Simulation summary

With HISS+SOC, we obtain for trigonal PbCa2I6 in P-31m a calculated smallest direct gap of 3.407 eV and a hole mass (harmonic mean over directions) of 2.211 m_e.
Calculations on the orthorhombic In3B2PAs4 (100) surface in Imm2 (7.6 Å thick film) with r2SCAN+D4 yield a density of states within about 0.2 eV of the Fermi level of 0.099 states/eV per atom.
Calculations on Ni incorporated on the Co sublattice in tetragonal Zn2CoTi3 in P4/mmm (1 of 4 replaced) with revTPSS (remark: doubtful: the cells may be in different spin or electronic states, so their differences needn't come from the stated change) yield a density of states within about 0.4 eV of the Fermi level of 0.914 states/eV per atom and a net spin moment of the cell of 1.881 μB.
With r²SCAN, we obtain for a neutral Ba monovacancy in monoclinic TaCoBaO5 in C2/c (32-atom supercell) a net spin moment of the cell of 18 μB and a largest spin moment on one atom of 3.040 μB.
With HSE06, we obtain for the (110) surface of Ba6Mg2In in Fmmm (11.2 Å film) a calculated band gap of 0.0 eV.
Calculations on a neutral Sn antisite on the Ti site in a sheet of SnTiZrS6 (36-atom supercell) with PBEsol yield a height between the outermost atoms of 2.965 Å, a mean outward shift of the defect site's first shell of neighbours of 0.117 Å and a largest shift of a host atom of 0.146 Å.
Calculations on a neutral V vacancy in K2H2VOF5 in C2/c (44-atom cell) with r²SCAN yield a net spin moment of the cell of 3 μB and a largest spin moment on one atom of 0.832 μB.
Calculations on the rhombohedral Ga3Co4Mg (11-20) surface in R-3m (10.1 Å thick film) with LDA (remark: doubtful: it includes the strain energy of another functional's geometry) yield a surface energy of 2.0 J/m2.
Calculations on the (010) surface of Ta4Pd in Fmmm (9.0 Å film) with OFR2 yield a work function of 4.6 eV.
Calculations on a neutral Se monovacancy (next to 1 Ta and 2 W) in monoclinic W2TaS4Se2 in Cm (27 atoms per supercell, pure elements as reference) with PBEsol (remark: doubtful: it includes the strain energy of another functional's geometry) yield a formation energy of 2.9 eV.
Calculations on the monoclinic HgCsBrI2 (100) surface in P2_1/m (7.8 Å thick film) with PBEsol yield an electron affinity of 3.4 eV.
With PBEsol, we obtain for the orthorhombic MoDyB4 (010) surface in Pbam (5.8 Å thick film) a surface energy of 2.9 J/m2.
With PBEsol, we obtain for Ta incorporated on the Mo sublattice (site 4 of 4) in tetragonal ordered MoGe0.75Si1.25 in P4mm (1 of 16 replaced) a substitution energy of 0.2 eV.
Calculations on InSiTe3 in P-31m with r2SCAN+rVV10 yield a volume of 31 Å³/atom.
Calculations on orthorhombic Al4RuTaTi2 in Pmm2 with mBEEF yield a density of states within about 0.4 eV of the Fermi level of 0.637 states/eV per atom.
With PBEsol, we obtain for monoclinic ordered Mg0.4Cd0.6S0.2Te0.8 in Cm a calculated widest gap near the Fermi level of 0.895 eV and a calculated gap between filled and empty levels of 0.895 eV.
Calculations on In incorporated on the Ag sublattice (next to 10 Ag and 2 Au) in trigonal Ag7Au2 in P-31m (1 of 21 replaced) with r2SCAN+SOC (remark: doubtful) yield a density of states within about 0.4 eV of the Fermi level of 0.302 states/eV per atom.
With PBEsol+DMFT, we obtain for LaRhGe in C2/m a largest lasting moment of a d shell in the paramagnet of 0.000 μB, a largest instantaneous moment of a d shell of 1.188 μB and a mass enhancement of the quasiparticles of 1.031.
Calculations on a neutral Ag monovacancy in tetragonal Zn5AgPt4 in P4/mmm (40-atom supercell) with r²SCAN yield a mean outward shift of the defect site's first shell of neighbours of -0.029 Å and a largest shift of a host atom of 0.069 Å.
With rev-vdW-DF2, we obtain for monoclinic PtHf2S2TeSe3 in Cm an energy of mixing from Hf2PtS2Se4 and Hf2PtS2Te4 in the Cm structure of 27.24 meV/atom.
With PBEsol, we obtain for tetragonal ZnLaCa in I4mm a volume of 29 Å³/atom.
With PBEsol, we obtain for LaOs4As12 in Im-3 a density of states within about 0.4 eV of the Fermi level of 0.563 states/eV per atom.
Calculations on Sn incorporated on the Al sublattice in tetragonal AlNiTa4 in P4/mcc (1 of 4 replaced) with HSE06 yield a density of states within about 0.4 eV of the Fermi level of 0.466 states/eV per atom.
Calculations on the trigonal ordered Mg0.25Cd0.75S0.25Te0.75 (11-20) surface in P3m1 (11.1 Å thick film) with HSE06 yield a calculated band gap of 2.4 eV.